r²SCAN run on ordered ZnS0.5Se0.5 (#156), ε_biax = -1.6% in the (0001) plane finished: directionally averaged hole effective mass (harmonic mean) = 0.398 m0, energy relative to the unstrained structure = 5.450 meV per atom, ⟨σ∥⟩ (tension positive) = -2.487 GPa
PBE+D3 run on Cd5S4Se (R3m) finished: directionally averaged hole effective mass (harmonic mean) = 0.304 m0
r²SCAN run on Mg2Zn3O5 (Cm), -1.2% biaxial strain in the (001) plane (remark: doubtful) finished: directionally averaged hole effective mass (harmonic mean) = 0.851 m0
PBE+D3(BJ) run on GaNbO4 (#10) finished: directionally averaged hole effective mass (harmonic mean) = 1.318 m0
PBE+D3 run on CdI2-type MgI2 (remark: doubtful) finished: directionally averaged hole effective mass (harmonic mean) = 0.723 m0
vdW-DF run on Sr3HfTi2O9 (#123), P = 5 GPa (remark: doubtful) finished: directionally averaged hole effective mass (harmonic mean) = 1.280 m0
PBEsol run on ordered Mg0.5Zn0.5SnO3 (#8) (remark: doubtful) finished: directionally averaged hole effective mass (harmonic mean) = 3.304 m0
PBEsol run on BaSr2Zr3O9 (#164) (remark: doubtful) finished: directionally averaged hole effective mass (harmonic mean) = 1.230 m0
PBE run on ScAlO3 (R3), R3 order with 62% unlike pairs (remark: doubtful) finished: directionally averaged hole effective mass (harmonic mean) = 1.335 m0
r²SCAN run on gamma-CuI finished: directionally averaged hole effective mass (harmonic mean) = 0.494 m0 [measured: hole mass = 1.4 m_e (from emission band temperature shift, exciton-electron collision emission)]
PBE run on Ti3SiC4 (#215) finished: directionally averaged hole effective mass (harmonic mean) = 1.315 m0
LDA run on CdSn5O6 (#6) finished: directionally averaged hole effective mass (harmonic mean) = 1.230 m0
PBE+D3(BJ) run on CuAlCl4 (#10), -1.2% strain applied along the [100] axis (remark: doubtful) finished: directionally averaged hole effective mass (harmonic mean) = 4.553 m0
PBE+D3 run on Ga4Al3As6P (#119) finished: directionally averaged hole effective mass (harmonic mean) = 0.156 m0
LDA run on ordered YSc1.5In0.5N3 (#8) finished: directionally averaged hole effective mass (harmonic mean) = 0.390 m0
PBEsol run on ScY2AlO6 (#146) finished: directionally averaged hole effective mass (harmonic mean) = 1.706 m0